crystal & symmetry & theory & width of the hyperbolic region [eV] & average interband ε₂ between 800 and 2500 nm \\
\hline
Y$_{8}$PtGa$_{2}$ & C2/m, monoclinic & r2SCAN & 0.00 & 36 \\
YSc$_{3}$Rh & Pmmn, orthorhombic & r2SCAN & 0.00 & 29 \\
Sr$_{2}$IrPdIn$_{4}$ & Amm2, orthorhombic & r2SCAN & 0.00 & 30 \\
MgIn(BO3)2 & R-3 & r2SCAN & 0.00 & 2.4 \\
Sr$_{5}$Mg$_{4}$In & P4/mmm, tetragonal & r2SCAN & 0.00 & 18 \\
ErNi₁₀Si₂ & #129 & r2SCAN & 0.00 & 49 \\
Sc$_{2}$NiOs$_{3}$ & R$\bar{3}$m, rhombohedral & r2SCAN & 0.00 & 52 \\
Hf2PS & R3m & r2SCAN & 0.00 & 32 \\
La$_{4}$Ni$_{2}$Ag$_{5}$ & P2/m, monoclinic & r2SCAN & 0.00 & 37 \\
CaLa$_{2}$Mg$_{5}$ & I4/mmm, tetragonal & r2SCAN & 0.00 & 41 \\
Zr2TaAu & Pmmm & r2SCAN & 0.00 & 41 \\
CaLa$_{2}$Cu$_{2}$Al$_{7}$ & R$\bar{3}$m, rhombohedral & r2SCAN & 0.00 & 38 \\
YSc$_{3}$Au$_{2}$ & Pmc2$_{1}$, orthorhombic & r2SCAN & 0.00 & 26 \\
Ti$_{2}$Nb$_{2}$Ir & I4/mmm, tetragonal & r2SCAN & 0.00 & 59 \\
CaLaIn$_{6}$ & P4/mmm, tetragonal & r2SCAN & 0.00 & 52 \\
Ca3Mg7Au4 & C2/m & r2SCAN & 0.00 & 51 \\
Ca$_{3}$ZnAl$_{4}$ & Pmmn, orthorhombic & r2SCAN & 0.02 & 27 \\
ScMg$_{2}$Cu$_{3}$ & P4/mmm, tetragonal & r2SCAN & 0.00 & 34 \\
Y$_{8}$SbTe$_{4}$Se$_{3}$ & R$\bar{3}$m, rhombohedral & r²SCAN+rVV10 & 0.31 & 17 \\
Ca$_{3}$Ag$_{2}$Zn & Cmmm, orthorhombic & r2SCAN & 0.00 & 6.6 \\
Sr$_{2}$Cu$_{4}$Ga$_{3}$Sn & P$\bar{4}$m2, tetragonal & r2SCAN & 0.00 & 41 \\
Sr3Mg3Ag8 & Immm & r2SCAN & 0.00 & 43 \\
Mg$_{2}$CuGa & Cmcm, orthorhombic & r2SCAN & 0.00 & 47 \\
Y$_{3}$Rh$_{2}$Al$_{9}$ & Immm, orthorhombic & r2SCAN & 0.00 & 33 \\
CaYAuGa & P4mm, tetragonal & r2SCAN & 0.00 & 45 \\
Pd$_{2}$AlSn$_{4}$ & R$\bar{3}$m, rhombohedral & r2SCAN & 0.00 & 53 \\
Ba$_{3}$Pd$_{4}$Zn$_{2}$ & C2/m, monoclinic & r2SCAN & 0.00 & 24 \\
Sr2Ni3AuSb4 & P-4m2 & r2SCAN & 0.00 & 30 \\
BaCu$_{3}$In$_{3}$ & Pmmn, orthorhombic & r2SCAN & 0.00 & 53 \\
Sr$_{2}$Zn$_{5}$Al$_{3}$ & P$\bar{4}$m2, tetragonal & r2SCAN & 0.00 & 30 \\
CaNbN₂ & #166 & r2SCAN & 0.23 & 2.1 \\
SrMg2PtSn & I4mm & r2SCAN & 0.00 & 21 \\